Computed values

O-covered Mo(110) (0.50 ML, threefold sites, 2×1), F atom (bonded to W, and to Mo of the surface; one of 2 alike) of intact adsorbed WF6, at a coverage of 0.89/nm² / PBEsol ΔSCF on r²SCAN+rVV10 geometries (remark: its lab check passed, but had no case like this) / F 1s core-level binding energy (CLBE, Fermi-level reference, aligned to one measured peak): 684.43 eV
pristine Ru(0001), F atom (bonded to Mo, and to Ru of the surface; F-Mo 2.10 Å, F-surface Ru 2.19 Å; one of 2 alike) of intact adsorbed MoF6, at a coverage of 0.99/nm² / RPBE ΔSCF on r²SCAN+rVV10 geometries (remark: its lab check passed, but had no case like this; at best metastable, as a reacted form is lower) / F 1s core-level binding energy (CLBE, Fermi-level reference, aligned to one measured peak): 683.24 eV
pristine Ir(111), F atom (bonded to Mo; F-Mo 1.86 Å) of intact adsorbed MoF6, at a coverage of 0.98/nm² / PBEsol ΔSCF on r²SCAN+rVV10 geometries (remark: its lab check passed, but had no case like this; partly dissociated, with a bond stretched by over 18%; a charge-transfer final state, so the main line may lie higher) / F 1s core-level binding energy (CLBE, Fermi-level reference, aligned to one measured peak): 683.00 eV
dehydrated amorphous SiO2 surface exposing strained silicon atoms and bearing 1.4 free OH groups per square nanometer, F atom (bonded to Si of the surface; 0.6 Å below the adsorbate-free surface's top heavy atom) of reacted F2 (split into 2 × F (on Si)), at a coverage of 0.69/nm² / r²SCAN ΔSCF on r²SCAN+rVV10 geometries (remark: its lab check passed, but had no case like this; one small patch, and a learned potential made the glass; the surface is metastable, as it has a lower form; other products may be lower) / BE(F 1s) relative to E_vac of the surface prior to adsorption (single-line experimental calibration): 692.81 eV